tetragonal B2CSe (No. 122) was studied in HSE06, where its atomic volume equals 9.7 A^3/atom. Within mBEEF, the (101) face of tetragonal Co5Si (No. 123) (d_slab = 9.9 Å) (remark: doubtful: it includes the strain energy of another functional's geometry) is found to have a specific surface energy of 2.49 J/m^2. The (11-20) face of rhombohedral Ga4AlN2As3 (No. 160) (d_slab = 7.3 Å) was studied in HSE06 (remark: doubtful: it includes the strain energy of another functional's geometry), where its specific surface energy equals 0.06 J/m^2. tetragonal Ba4AgZn (No. 123) was studied in HSE06, where its elastic constant C33 equals 26.20 GPa, its elastic constant C44 equals 7.91 GPa and its ν_VRH equals 0.230.